| crystal | space group | system | theory | result |
|---|---|---|---|---|
| C<sub>12</sub>H<sub>24</sub>MnN<sub>6</sub>O<sub>8</sub> | P-1 | - | HSE06 | calculated bandgap energy 3.04 eV |
| CaWF<sub>5</sub> | C2/c | - | r2SCAN+U | single-crystal elastic constant C11 155 GPa; single-crystal elastic constant C12 15.3 GPa; single-crystal elastic constant C13 56.3 GPa; single-crystal elastic constant C22 151 GPa; single-crystal elastic constant C23 55.7 GPa; single-crystal elastic constant C33 106 GPa |
| ThSr2H8 | #71 | - | r2SCAN | energy offset between the first and second valence bands 0.43 eV |
| CaNiAl<sub>4</sub> | Pmma | - | r2SCAN | Ni–Al nearest-neighbor distance 2.29 Å; Ca–Ni nearest-neighbor distance 2.92 Å |
| TlIn<sub>2</sub>IO<sub>8</sub> | Cmmm | - | r2SCAN | hole effective mass along c 1.0 m_e; hole mass along the a-axis 1.1 m_e; effective mass of holes in the b direction 12 m_e |
| Co3Ni2Ir4 | C2/m | 193Ir Mössbauer spectrum | r2SCAN | average Mössbauer isomer shift (IS) referenced to iridium metal 0.61 mm/s |
| Y<sub>3</sub>MgIn | Cmcm | - | r2SCAN | electronic density of states at the Fermi level N(E<sub>F</sub>) 0.60 per eV per atom |
| MgMn4Si8O22 | P1 | - | r2SCAN+U | single-crystal elastic constant C44 32.3 GPa; single-crystal elastic constant C55 41.3 GPa; single-crystal elastic constant C66 43.4 GPa; single-crystal elastic constant C14 -9.0 GPa; single-crystal elastic constant C15 15.0 GPa; single-crystal elastic constant C16 11.3 GPa |
| BiMnO<sub>3</sub> (bismuth manganese trioxide) | Pnma | - | r2SCAN+U | electron occupation of the 2p subshell per oxygen atom 5.0; VBM-referenced center of mass of the occupied O 2p partial DOS -3.71 eV |
| CaAgZn<sub>2</sub> | Cmcm | - | r2SCAN | average QTAIM atomic volume of Ca 14.2 Å3; average QTAIM atomic volume of Ag 24.5 Å3; average QTAIM atomic volume of Zn 20.1 Å3 |
| K2NaSbF6 | P21/c | - | r2SCAN | electron occupation of the 3p subshell per potassium atom 6.0; VBM-referenced center of mass of the occupied K 3p partial DOS -12.24 eV; electron occupation of the 5s subshell per antimony atom 1.8; VBM-referenced center of mass of the occupied Sb 5s partial DOS -5.64 eV; electron occupation of the 5p subshell per antimony atom 1.0; VBM-referenced center of mass of the occupied Sb 5p partial DOS -5.25 eV |
| ZnCr<sub>5</sub>S<sub>8</sub> | I-4m2 | - | r2SCAN | T<sub>C</sub> 217 K; mean-field critical temperature 348 K; Curie–Weiss temperature 345 K; magnon bandwidth 94 meV; stiffness constant D in the magnon dispersion E = Dq² 86 meV Å²; exchange stiffness coefficient 2.2 pJ/m |